First-principles data

When polar orthorhombic (Pca21) Hf0.5Zr0.5O2 with S on 3.12% of the anion sites (fully relaxed, single Hf16Zr16O62S2 SQS) is calculated with HSE06 on r²SCAN+rVV10 geometries (remark: not checked against measurements), the calculated band gap (counting any defect levels) is 3.95 eV.
When wurtzite Al0.67Sc0.33N in which Hf replaces 2.08% of the cations and C replaces 2.08% of the anions (fully relaxed, single Al31Sc16HfCN47 SQS) is calculated with DFT (PBEsol) (remark: the same calculation in HSE06 missed its lab check), the calculated band gap (counting any defect levels) is 2.68 eV.
When tetragonal P42/nmc Hf0.5Zr0.5O2 with Lu substituting 6.25% of the cation sites and charge-compensating vacancies on 1.56% of the O sites (εxx = εyy = -2% referred to the polar phase's (111) plane, this phase's own lowest-energy orientation, one SQS realization, Hf15Zr15Lu2O63) is calculated with HSE06 on r²SCAN+rVV10 geometries (remark: not checked against measurements; the tetragonal cell is distorted, and is tetragonal only on average), the calculated band gap (counting any defect levels) is 5.78 eV.
We ran DFT (PBEsol) on anatase TiO2 with 1 Te for Ti in 16 formula units (stress-free, space group P-4m2) (remark: not checked against measurements; functionals give different space groups) and found that its calculated band gap is 0.67 eV.
When yttrium-doped Hf0.5Zr0.5O2 in the polar Pca2_1 phase, Y on 6.25% of cation sites with compensating V_O on 1.56% of O sites (Hf15Zr15Y2O63 SQS (one configuration), (111) film strained biaxially by -1%, collective polarization reversal, o-t-o path) is calculated with HSE06 on r²SCAN+rVV10 geometries, the calculated band gap (at the transition state) is 5.33 eV.
When antipolar o-ZrO2 (Pbca) with 12.5% of cation sites occupied by Ga and 12.5% by Nb (fully relaxed, single Zr24Ga4Nb4O64 SQS) is calculated with DFT (PBEsol) (remark: not checked against measurements), the calculated band gap (counting any defect levels) is 3.03 eV.
When tetragonal (P42/nmc) Hf0.5Zr0.5O2 with Nb on 12.5% of the cation sites and compensating vacancies on 3.12% of the cation sites (stress-free, one quasi-random Zr14Hf13Nb4O64 cell) is calculated with HSE06 hybrid DFT (remark: not checked against measurements; the tetragonal cell is distorted, and is tetragonal only on average), the calculated band gap (counting any defect levels) is 4.82 eV.
When perovskite SrTiO3 with 1 Y for Sr and 1 Al for Ti in 8 formula units (one quasi-random cell, stress-free, space group P1) is calculated with DFT (PBEsol) (remark: not checked against measurements), the calculated band gap is 2.20 eV.
We ran DFT (PBEsol) on Mg and Hf co-doped wurtzite GaN (16.7% and 16.7% of cation sites, respectively) (fully relaxed, single Ga32Mg8Hf8N48 SQS) (remark: the same calculation in HSE06 missed its lab check) and found that its calculated band gap (counting any defect levels) is 1.63 eV.
We ran DD-PBE0 on r²SCAN+rVV10 geometries on the perovskite phase of LaLuO3 (coherently strained (001) film, biaxial ε∥ = -1%, P21/m symmetry) (remark: not checked against measurements; 4f levels left out) and found that its calculated band gap is 6.96 eV.
We ran HSE06 hybrid DFT on Sn-alloyed polar Pca2₁ Hf0.5Zr0.5O2 with Sn on 18.8% of cation sites (fully relaxed, single Hf13Zr13Sn6O64 SQS) (remark: not checked against measurements) and found that its calculated band gap (counting any defect levels) is 5.36 eV.
When Al0.75Sc0.25N:Be (layered hexagonal, planarity enforced, Be = 12.5% of cations, compensating V_N = 4.17% of N sites) (fully relaxed, single Al30Sc12Be6N46 SQS) is calculated with r2SCAN meta-GGA (remark: the same calculation in HSE06 missed its lab check), the calculated band gap (counting any defect levels) is 1.88 eV.
We ran HSE06 on r²SCAN+rVV10 geometries on a rutile cell of 16 TiO2 formula units with 1 Ti replaced with Mg and 1 O atom removed (stress-free Cm structure, most stable atomic arrangement found) (remark: not checked against measurements) and found that its calculated band gap is 3.55 eV.
We ran HSE06 on r²SCAN+rVV10 geometries on the P21/c monoclinic phase of HfO2 with La dopants at 6.25% of cation sites and charge-neutralizing O vacancies at 1.56% of sites (εxx = εyy = +2% referred to the polar phase's (111) plane, this phase's own lowest-energy orientation, one SQS realization, Hf30La2O63) (remark: not checked against measurements) and found that its calculated band gap (counting any defect levels) is 5.16 eV.
We ran HSE06 on r²SCAN+rVV10 geometries on wurtzite-type Al0.83Sc0.17N with yttrium substituted on 8.33% of the cation sites (fully relaxed, single Al36Sc8Y4N48 SQS) (remark: this method missed its lab check) and found that its calculated band gap (counting any defect levels) is 4.69 eV.
When Al/P co-substituted HfO2 (monoclinic, P21/c) with cation fractions of 6.25% and 6.25%, respectively (fully relaxed, single Hf28Al2P2O64 SQS) is calculated with r2SCAN meta-GGA (remark: not checked against measurements), the calculated band gap (counting any defect levels) is 4.59 eV.